Calculated properties

| Compound | Space group | System | Functional | Remark | Result |
|---|---|---|---|---|---|
| lautite (CuAsS) | Pnma | (001) surface, slab thickness = 10.9 Å | DFT-PBE | - | avg. NN distance rNN 2.243 Å; slab thickness between the outermost nuclei 9.924 Å; shortest interatomic distance d_min 2.154 Å |
| BiSbSTe2 | C2/m | - | DFT-PBE | - | hole effective mass (harmonic mean over directions) 0.423 m_e |
| Zr-Ag compound Zr2Ag | I4/mmm | (001) surface, slab thickness = 11.9 Å | DFT-r2SCAN | - | DOS within ~0.2 eV of EF 1.224 states/eV per atom |
| CsCl-type RuTi | - | - | DFT-PBE | - | DOS within ~0.2 eV of EF 0.258 states/eV per atom; mean Fermi velocity ⟨vF⟩ 7.031 10⁵ m/s |
| hafnium selenide (HfSe2) | P6_3/mmc | two-dimensional structure, 2L | PBE+D3(BJ) | - | VBM depth below vacuum 6.08 eV |
| Rh-Pt compound RhPt | P4/mmm | (101) surface, slab thickness = 15.8 Å | DFT (LDA) | doubtful: it includes the strain energy of another functional's geometry | surface energy σ 2.34 J/m² |
| iron germanide (Fe3Ge) | - | (111)-oriented slab, approximately 8 Å thick, with Ni on the outermost Fe sites | DFT-PBE | - | net magnetization 0.91 μB per atom |
| ruthenium cobalt iridium silicide (RuCo2IrSi8) | Cmmm | - | DFT-PBEsol | - | average distance between Ir and its 8 nearest neighbours 2.467 Å |